DFT results

- unsaturated bond on a Si atom bonded to three other Si atoms, close to the interface of Al2O3 on Si(001), 0.9 Å into the Si from interface 1, the upper (001) face of Si against Al2O3, total charge 0, reaction: Si• + HF → Si-F + H: LC-ωPBE (remark: one path at one site in one model; the released atom ends up bonded, not free; not checked against measurements) FS energy referenced to the separated reactants, neutral dangling bond and gas-phase HF 0.02 eV, reaction energy ΔE_r with non-interacting reactants and non-interacting products 0.48 eV
- the reaction Ru(acac)3(g) + 57/4 O2(g) → Ru(s) + 9 CO2(g) + 6 CO(g) + 21/2 H2O(g), acac: acetylacetonate: RPBE//rev-vdW-DF2 (remark: this method missed its lab check, putting depositions too far uphill) reaction energy without zero-point or thermal corrections -52.77 eV, Δ_rG at 200 °C, p_i = 1 bar for every gas -60.20 eV, Δ_rG at 300 °C, p_i = 1 bar for every gas -61.69 eV, Δ_rG at 400 °C, p_i = 1 bar for every gas -63.18 eV